We ran r2SCAN shifted to the HSE06 gap on Y2O2Te [I4/mmm] and found that its long-wavelength refractive index is 2.50, its ε_inf is 6.27, its real part of the complex refractive index at 589 nm is 2.68, its long-wavelength Δn is 0.245, its birefringence at a wavelength of 589 nm is 0.349 and its direct absorption onset at α = 1 μm⁻¹ is 3.03 eV.
When NiCl2·4H2O [#14] is calculated with r2SCAN+U+rVV10 shifted to the HSE06 gap, the long-wavelength refractive index is 1.64, the ε_inf is 2.69, the real part of the complex refractive index at 589 nm is 1.66, the long-wavelength Δn is 0.048, the birefringence at a wavelength of 589 nm is 0.051 and the Abbe number is 54.
When Cs4La3YO8 [R-3m] is calculated with r2SCAN shifted to the HSE06 gap, the long-wavelength refractive index is 1.91, the ε_inf is 3.65, the real part of the complex refractive index at 589 nm is 1.95, the long-wavelength Δn is 0.059, the birefringence at a wavelength of 589 nm is 0.062 and the Abbe number is 35.
We ran r2SCAN+rVV10 shifted to the HSE06 gap on Ag(O2)F2 [#12] and found that its long-wavelength refractive index is 1.72, its ε_inf is 2.95, its real part of the complex refractive index at 589 nm is 1.83, its long-wavelength Δn is 0.454, its birefringence at a wavelength of 589 nm is 0.653 and its direct absorption onset at α = 1 μm⁻¹ is 2.58 eV.